First-principles data

* W2Nb in I4/mmm: PBEsol N(E) within ~0.2 eV of EF 0.392 states/eV per atom, ⟨vF⟩ 8.388 10⁵ m/s, direction-averaged Drude plasma frequency 7.140 eV, Drude plasma frequency for light polarized in the basal plane 7.337 eV, bare c-axis plasma frequency ωp,c 6.729 eV, bulk resistivity × MFP, directional mean 9.188 10⁻¹⁶ Ω m²
* SrHfSi3O9 in P-6c2: r2SCAN directional harmonic mean hole mass ⟨1/mh*⟩⁻¹ 2.831 mₑ